Simulation summary

S on Si's site at the 30° Shockley partial in Si (Fd-3m) (Burgers vector 1/6⟨112⟩, line along ⟨110⟩, glide plane (111), core structure: glide set, with its core atoms paired along the line, one defect per 15.4 Å of line) was studied in r2SCAN, where its nearest-neighbour distance of S in the bulk, charge state +1 equals 2.44 Å, its net charge on the sulfur atom from Löwdin population analysis, for the bulk defect with total charge +1 equals -0.08 e and its Hirshfeld-projected atomic moment of sulfur in the bulk for defect charge +1 equals 0.06 μ_B.
gaseous Co(CO)2(NO)(NMe3)⁻ (doublet, in loosely held pieces, anion of: dicarbonyl(nitrosyl)(trimethylamine)cobalt) was studied in ωB97X-D3(BJ), where its zero-point energy correction equals 3.901 eV.
an isolated Al adatom on Al(111) with in-surface W at a concentration of 1/4 ML was studied in r2SCAN+rVV10 (remark: the added element's arrangement is assumed), where its d_min(adatom–W) at the lowest-energy adsorption site equals 2.53 Å, its height h at the preferred adsorption site, above the top atom of the clean surface equals 1.96 Å and its magnitude of the Hirshfeld atomic spin population N↑ − N↓ of the adatom at the minimum-energy site equals 0.00 μ_B.
Within r2SCAN+rVV10, Mo replacing Al near the interface of amorphous Al2O3 on a single MoS2 layer (2.3 Å from interface 1 in a-Al2O3, coordinated by 4 O) (remark: one site in one model; the glass itself may hold the carrier; includes a wider rearrangement of the stack; not converged with the cell's size; the same calculation in HSE06 missed its lab check) is found to have an E_t − E_V (+3/+2, ML MoS2) of 0.39 eV and an E_t − E_V (+2/+1, ML MoS2) of 0.96 eV.